KMgSb (space group P4/nmm) by GW (G0W0@PBE) -> calculated band gap E$_g$ 1.97 eV
La$_5$LuO$_9$ (space group Cm) by r2SCAN meta-GGA -> crystallographic density D$_x$ 7.053 g cm⁻³, avg. NN distance r$_{NN}$ 2.332 Å, lattice constant a 13.74 Å, length of lattice vector b 3.935 Å, lattice parameter c 9.105 Å, β (conventional cell) 104.2 deg